[DD-PBE0] interstitial oxygen in amorphous indium zinc oxide (In:Zn = 2:1), at a site where it rests at charge 0 as a peroxide ion, with O bonded to In at 2.21 Å, In at 2.27 Å, In at 2.27 Å, and O bonded to In at 2.09 Å, In at 2.36 Å, In at 2.64 Å (remark: a learned potential made the glass; not checked against measurements, and a related check on crystals missed; a single hole may be bound too weakly; one site in one model): effective electron–electron correlation energy U = -0.77 eV
[r2SCAN on HSE06 geometries] diamond cubic silicon [Fd-3m], Se–vacancy pair, charge +1, spin 1/2, about Cs symmetry, nucleus: Si with 3 Si at 2.36 to 2.48 Å, 3.68 Å from the atom with the most spin, mean of 2 alike: Voronoi atomic spin population ρ = 0.029 electrons
[LAK with a full core hole on r2SCAN geometries] amorphous indium gallium zinc oxide with an atomic ratio of In:Ga:Zn = 1:1:2, O atom (of a hydroxyl; neighbours Zn at 2.13 Å (which has 4 O), In at 2.17 Å (5 O), In at 2.39 Å (5 O); H at 1.018 Å; 1.02 Å from the defect) at interstitial H (charge +1; as a hydroxyl; nearest metals In at 2.5 Å, Zn at 2.5 Å, In at 2.7 Å, In at 2.7 Å and Zn at 2.7 Å), 1 eV smearing, energy calibration from the experimental ZnO peak position (remark: such values missed their lab check; a learned potential made the glass): onset energy of the oxygen K-edge NEXAFS spectrum at the 0.25 Mb level = 533.16 eV, O K-edge XAS centroid (528–548 eV) = 539.12 eV, 1st peak energy in O K-XANES (of 3 peaks) = 534.6 eV, photon energy of O K-edge absorption peak 2 of 3 = 539.3 eV, oxygen K-edge NEXAFS peak position (3rd peak out of 3) = 546.2 eV
[r2SCAN+rVV10 with HSE06 band edges] alpha-stannous oxide [P4/nmm], C on the Sn site (remark: this method missed its lab check): only thermodynamically stable charge state = 0.00 e
[RPBE//rev-vdW-DF2] reaction 7/2 RhSi(s) + [RhCl(PF3)2]2(g) → 7/3 Rh2P(s) + 5/6 RhP2(s) + 2 SiClF3(g) + 3/2 SiF4(g) (remark: this method missed its lab check, putting depositions too far uphill): ΔE_elec of reaction = -10.00 eV, thermodynamic driving force as ΔG of reaction at 200 °C, each gas at 1 bar = -11.76 eV, thermodynamic driving force as ΔG of reaction at 300 °C, each gas at 1 bar = -12.09 eV, thermodynamic driving force as ΔG of reaction at 400 °C, each gas at 1 bar = -12.42 eV
[RPBE ΔSCF on r2SCAN+rVV10 geometries] bare RuAl(110), O atom (bonded to Al and 2 Ru of the surface) of adsorbed atomic O, coverage 1.00 per nm² (remark: its lab check passed, but had no case like this): EB(O 1s) (EF = 0, calibrated to one experimental line) = 529.90 eV
[transition-state theory on optB88-vdW//r2SCAN+rVV10] a-SiO2 (4.1 OH/nm²), bis(cyclopentadienyl)dimethylhafnium adsorbed on a full inhibitor layer of trimethoxy(propyl)silane (bound by Si(nPr)(OMe)3 + H* → SiC5H13O2* + CH4O; 2.8 per nm²), simulation cell cross-section 1.45 nm² (remark: not checked against measurements; one patch of a glass that a learned potential made; the slab has a lower form; with estimated vibrations): lg(k_des/s⁻¹), molecular desorption, T = 150 °C = 9.3, lg(k_des/s⁻¹), molecular desorption, T = 250 °C = 10.9, lg(k_des/s⁻¹), molecular desorption, T = 350 °C = 12.0
[HSE06 on r2SCAN geometries] gallium zinc oxide (amorphous, 5 Ga per 1 Zn), Ga atom (neighbours O at 1.81, 1.82, 1.84 and 1.92 Å; nearest metal Ga at 2.95 Å; 2.69 Å from the defect) at an O vacancy holding two H (charge +1; as unbonded H and H on metal; the missing O was bonded to 3 Ga; nearest metals Ga at 1.7 Å, Ga at 2.1 Å, Ga at 2.5 Å, Ga at 3.0 Å and Ga at 3.4 Å) (remark: a learned potential made the glass; this method's Ga and In couplings were 30 to 70% too small in two measured radicals; the isotropic part lacks core polarization; this form is never the stable one in HSE06): isotropic hyperfine parameter for ⁶⁹Ga = -32.6 MHz, smallest-magnitude ⁶⁹Ga A-tensor principal value = -31.8 MHz, ⁶⁹Ga hyperfine principal value (intermediate in magnitude) = -32.7 MHz, largest-magnitude principal value of the ⁶⁹Ga hyperfine tensor = -33.2 MHz